Simulation summary

When SnGeSeTe (space group R3m, rhombohedral) is calculated with HSE06, the theoretical energy gap is 0.3 eV. We ran r2SCAN+D3(BJ) on SrBaLiNaH6 (space group I-4m2, tetragonal) and found that its theoretical energy gap is 2.5 eV. We ran r2SCAN+rVV10 on a (010)-oriented surface of SnSi5 (space group Imm2, orthorhombic) (H-capped slab of thickness 17.8 Å) and found that its theoretical energy gap is 0.7 eV. We ran HSE06@PBE on an atomically thin sheet of In2SeS (space group R3m, rhombohedral) (layer count 4) and found that its theoretical energy gap is 1.4 eV. When a (111)-oriented surface of antifluorite Li2O (thickness t = 16.0 Å) is calculated with HSE06@PBE, the theoretical energy gap is 4.3 eV. As measured, bulk Li2O (Fm-3m) has a band gap of 8.0 eV (single crystal). When the (111) surface of NbIr3 (space group Pm-3m) (9.1 Å film) is calculated with PBE, the theoretical energy gap is 0.0 eV. We ran r2SCAN on a (100)-oriented surface of C11b NbSi2 (thickness t = 8.2 Å) and found that its theoretical energy gap is 0.0 eV. As measured, bulk NbSi2 (P6222) has a band gap of 0 eV (a metal, no gap). When Zr3HfSe2S6 (space group C2, monoclinic) is calculated with r2SCAN, the theoretical energy gap is 0.5 eV. When SnGeCSi2 (space group Cm) is calculated with PBEsol, the theoretical energy gap is 0.0 eV. When the (11-20) surface of Ga2S3 (space group R-3c) (12.4 Å film) is calculated with HSE06@PBE, the theoretical energy gap is 2.1 eV. Experiment gives bulk Ga2S3 (α, monoclinic, Cc) an optical gap of 3.44 eV. We ran PBE on the (100) surface of MoNi3 (space group Pmmn) (8.3 Å film) and found that its theoretical energy gap is 0.0 eV. When a (100)-oriented surface of rutile SnO2 (thickness t = 4.8 Å) is calculated with HSE06@PBE, the theoretical energy gap is 3.2 eV. When SnO2 (P42/mnm) is measured, the band gap is 3.7 eV (n-type).